Formula; Case; Method; Remark; Result
amorphous 10:1:1 indium-gallium-zinc oxide; "O atom (bonded to 4 In; 3.04 Å from the defect) at an O vacancy (charge 0; the missing O was bonded to 3 In; nearest metals In at 1.8 Å, In at 2.3 Å, In at 2.3 Å, In at 3.1 Å and In at 3.6 Å)"; DFT (r2SCAN); "not checked against measurements; a learned potential made the glass; it may ionize in a larger cell; with the core hole its sign may differ"; "initial-state contribution to the O 1s binding energy shift from the average over O atoms in the defect-free film 0.26 eV; initial-state O 1s core-level binding energy shift relative to the same atom in the defect-free structure 0.12 eV"
reaction BrCN(g) → CBr(g) + N(g); parent molecule: cyanogen bromide; ωB97M-V//ωB97X-D3(BJ); not checked against measurements; dissociation energy at 0 K 8.10 eV
hydroxylated (-111) surface of monoclinic ZrO2 with 4.5 bridging OH groups per nm²; "surface Zr atom (bonded to 6 O, and to F of the adsorbate; 1.5 Å below the adsorbate-free surface's top heavy atom; one of 2 alike) beside reacted ClF3 (split into ClF (on O) and 2 × F (on Zr)), adsorbed at an areal density of 0.75/nm²"; PBEsol ΔSCF on r2SCAN+rVV10 geometries; "its lab check passed, but had no case like this; its calibration, in a metal, may not carry over; other products may be lower; less sure for a transition metal in a compound"; Zr 3d5/2 BE (vs. E_vac of the adsorbate-free surface, one-point calibration to experiment) 185.91 eV
polar orthorhombic HfO2 (space group Pca2_1) with 12.5% of the cations replaced by La and 12.5% by Ta; fully relaxed, one Hf24La4Ta4O64 SQS, uniform switching through the tetragonal P4_2/nmc structure; DFT (LDA); "not checked against measurements; the polar phase is strongly distorted; the tetragonal structure is no minimum here, so the path may pass by others"; "switching barrier E_b 36.6 meV per formula unit; E_reversed − E_initial (dopants fixed in place) -6.3 meV per formula unit; P_sp (half the switching charge along c) 53.3 μC cm⁻²"